{"formula": "SrMgSi2P4", "sg": "I-4, #82", "xc": "r2SCAN", "NLO coefficient d_powder [pm/V]": 18.0, "maximum SHG coefficient d for parallel pump and harmonic polarizations [pm/V]": 24.5, "Miller's ratio [pm/V]": 0.036}
{"formula": "CuInMo2O8", "sg": "C2/c", "xc": "HSE06 + SOC", "intrinsic conductivity normalised by the relaxation time τ at 600 K [×10¹⁸ per Ω m s]": 0.00013, "intrinsic conductivity normalised by the relaxation time τ at 900 K [×10¹⁸ per Ω m s]": 0.0091}